DFT results

SrCa3Zn2(110) slab in P4mm, #99, 10.5-Å-thick slab
functional: PBEsol
remark: doubtful
mean density of states in a window of roughly ±0.2 eV centred on EF: 1.003 states/eV per atom

Sc4ZnC2Bi in P-6m2, #187
functional: r2SCAN
ΔHf: -0.65 eV atom⁻¹

Cr3W3B8 in P-1, #2
functional: PBEsol
volume: 8.8 Å3/atom

Ag3Cu2Al5 in Cm, #8
functional: SCAN+rVV10
mean density of states in a window of roughly ±0.4 eV centred on EF: 0.258 states/eV per atom

beta-gallium sesquiselenide in Cc, #9, titanium substituting for gallium (TiGa) (site 2 of 2), sublattice concentration 1/12
functional: r2SCAN
total spin moment ms of the cell: 1 Bohr magnetons
largest single-site spin moment (m_max): 0.820 Bohr magnetons

AuGaSe2 in P4_2/m, #84, iodine substituting for selenium (ISe), sublattice concentration 1/16
functional: PBEsol
remark: doubtful: the moment doesn't fit the electron count, so bands are partly filled on this k-mesh
computed widest gap in the density of states around EF: 1.544 eV
computed energy of the lowest unoccupied state relative to the highest occupied state: 0.000 eV

Hf4AlP(101) slab in P4/mcc, #124, 8.2-Å-thick slab
functional: r2SCAN
mean distance to the closest neighbouring atom: 2.662 angstrom
slab thickness between the outermost nuclei: 6.747 angstrom
shortest interatomic contact: 2.576 angstrom

TiNb2Pt in P42/mmc, neutral Ti vacancy, 32-atom cell, from the pure elements
functional: HSE06
remark: doubtful: it includes the strain energy of another functional's geometry
formation energy: 3.33 eV

Ag2Zn5Al in I4/mmm, #139, neutral zinc vacancy (VZn) (next to 4 Ag and 8 Zn), 32-atom supercell
functional: r2SCAN
mean radial displacement of the defect's first coordination shell (positive outward): -0.027 angstrom
max. displacement of host atoms: 0.064 angstrom

Pt2B in P6_3/mmc, #194, fluorine substituting for boron (FB), sublattice concentration 1/8
functional: r2SCAN
mean density of states in a window of roughly ±0.4 eV centred on EF: 0.426 states/eV per atom

CdI2-type calcium diiodide, 2D sheet, thickness of 2 layers
functional: rVV10
hole eff. mass (directional harmonic avg.): 0.560 m₀

Zr2Ni2Ag(101) slab in P4/mbm, #127, 8.9-Å-thick slab
functional: EAM (force field)
γ_surf: 1.99 J/m^2

BeHfSi in P63/mmc, (11-20) surface, 9.2 Å film
functional: HSE06
remark: doubtful: the run may have ended in a false, metastable or unconverged electronic or spin state
electron work function: 4.75 eV

NaZnSO4F in C2/c, #15
functional: r2SCAN
unit cell dimension a: 6.638 angstrom
b lattice parameter: 8.617 angstrom
cell length c: 7.083 angstrom

ZrNiAuAl(11-20) slab in P-3m1, #164, 10.6-Å-thick slab
functional: PBEsol
γ_surf: 1.87 J/m^2

BeZnS2 in Pna2_1, #33
functional: r2SCAN
computed widest gap in the density of states around EF: 4.029 eV
computed energy of the lowest unoccupied state relative to the highest occupied state: 4.029 eV